r²SCAN run on cubic Ba2FeBiO6 (Fm-3m) (remark: not the ground state) finished: volume = 14.3 Å³/atom
r²SCAN run on monoclinic B2Al3AsSb4 (Cm) finished: average distance from the B site to its 4 nearest neighbors = 2.319 angstrom
GGA-PBEsol run on trigonal Nb3Co8Pt (P3m1), at 3 GPa finished: near-Fermi-level density of states (DOS, window half-width ≈ 0.4 eV) = 1.301 states/eV per atom, spin polarization around the Fermi energy = -6.47 %, highest spin moment of any atom = 0.608 μB
EAM (force field) run on L12 Fe3Al (Pm-3m) finished: volume = 13.4 Å³/atom
HSE06+D3 run on triclinic C34H44 (P-1), at 1 GPa finished: longest C–X distance (X = first-shell neighbor) = 1.499 angstrom, relative volume change = -6.772 %
r²SCAN run on Sn5Pb3Si2 (Imm2) finished: volume = 33.7 Å³/atom
HSE run on rhombohedral AgInSeTe (R3m) (remark: doubtful: it includes the strain energy of another functional's geometry) finished: ΔE_f = -0.36 eV/atom
WC run on α-Co (P63/mmc) finished: magnetization M = 1.57 μB per atom; vs experiment: saturation moment per atom 1.751 μB